DFT results

Formula & Space group & Case & Method & Remark & Magnetic moment per atom [μB per atom] & experimental value \\
\hline
VSn2NbSe8 & P2/m, monoclinic & on the lattice of VSn2NbS8 & DFT (LDA) & - & 0.09 & - \\
SrTi2Cr2O9 & Pmmn, orthorhombic & - & PBE+U & - & 0.29 & - \\
SrCo2P2 & I4/mmm, tetragonal & - & vdW-DF-C09 & - & 0.13 & - \\
Fe4Ni & I4/mmm, tetragonal & - & vdW-DF-C09 & - & 2.16 & Fe0.8Ni0.2 (alloy): saturation moment per atom = 2.22 μB \\
BaCoSO & Cmcm, orthorhombic & spins alternating (100) planes & DFT (PBEsol) & - & 0.00 & - \\
RhNi2 & P-3m1, trigonal & - & DFT (LDA) & - & 0.47 & - \\
MnGaSe2I & P2/m, monoclinic & - & LDA (VWN) & not the ground state & 0.89 & - \\
NdCrO3 & Pm-3m & - & DFT (PBEsol) & - & 0.00 & - \\